Within DFT-r2SCAN, complex of one oxygen vacancy and 2 hydrogen atoms near the m-HfO2(001)/a-SiO2 interface (2.5 Å into the monoclinic HfO2 from interface 1) (remark: one site in one model; not checked against measurements) is found to have a passivation reaction energy (negative if exothermic) exchanging atoms with H2 molecules (Fermi level at mid-gap of monoclinic HfO2) of -1.18 eV. an O vacancy with added 2 H near the interface of HfO2/SiO2 on Si(001) (0.1 Å into the amorphous SiO2 from interface 1, the upper (001) face of Si against SiO2) was studied in HISS (remark: one site in one model; not checked against measurements), where its passivation reaction energy (negative if exothermic) exchanging atoms with H2 molecules (Fermi level at mid-gap of Si) equals -0.25 eV.